DFT results

| formula | symmetry | system | functional | remark | defect formation enthalpy ΔHf [eV] |
|---|---|---|---|---|---|
| rhombohedral intermetallic Ti₃Rh₄Au | R3̄m, rhombohedral | neutral gold vacancy (VAu), 32-atom cell, from the pure elements | PET-OMAD-S (machine-learned potential) | - | 1.66 |
| trigonal Sr₃HfAl₂O₉ (strontium hafnium aluminum oxide) | P3̄m1, trigonal | neutral oxygen vacancy (VO) (next to 1 Al and 1 Hf), 45-atom cell, from the pure elements | r2SCAN meta-GGA | doubtful | 0.05 |
| hexagonal intermetallic ScHfZr₆ | P6̄m2, hexagonal | neutral interstitial zirconium (Zrᵢ), 24-atom cell, from the pure elements | DFT-LDA | doubtful: it includes the strain energy of another functional's geometry | 1.59 |
| orthorhombic chromium disilicide | Fddd, orthorhombic | neutral chromium antisite on the silicon site (CrSi), 36-atom cell, Si-rich | N12 | - | 3.47 |